Computed values

AlB2-type YB2 (P6/mmm) was studied in LDA, where its frequency of the lowest Γ-point optical mode (negative values denote imaginary frequencies) equals 361.9 cm-1.
Within PBEsol, beta-tin Si is found to have a frequency of the lowest Γ-point optical mode (negative values denote imaginary frequencies) of 119.1 cm-1.